Task: estimate the transition-state theory on r2SCAN+rVV10 result for trimethylaluminium adsorbed on a full inhibitor layer of butanethiol (bound by BuSH → C4H9S* + ½ H2; 6.1 per nm²) on bare W(110) (1.48 nm² cell, gas at 10 Pa) (remark: not checked against measurements; with estimated vibrations).
Answer: log10 θeq of the intact molecule at 250 °C, neglecting reactions -9.5

Q: What does transition-state theory on r2SCAN+rVV10 give for MoCl5 adsorbed on TiN(111) surface with 1 ML of F at the lattice positions of the next N layer (at a gas pressure of 10 Pa, in a 0.93 nm² simulation cell) (remark: not checked against measurements)?
A: The log10 θeq of the intact molecule at 250 °C, neglecting reactions is -5.6.

Q: What does transition-state theory on HSE06-D3(BJ)//r2SCAN+rVV10 give for bis(ethylcyclopentadienyl)ruthenium adsorbed on a full inhibitor layer of aniline (bound by aniline + OH* → C6H6N* + H2O; 4.6 per nm²) on hydroxylated (1̄11) surface of monoclinic HfO₂ with terminal and bridging OH coverages of 2.3 and 2.3 nm⁻², respectively (at a gas pressure of 10 Pa, in a 1.31 nm² simulation cell) (remark: not checked against measurements; with estimated vibrations)?
A: The log10 θeq of the intact molecule at 250 °C, neglecting reactions is -8.9.

Task: estimate the transition-state theory on r2SCAN+rVV10 result for HfCl4 adsorbed on α-cristobalite SiO2(101) with 4.9 OCH3 per nm² (1.63 nm² cell, gas at 10 Pa) (remark: not checked against measurements).
Answer: log10 θeq of the intact molecule at 250 °C, neglecting reactions -3.7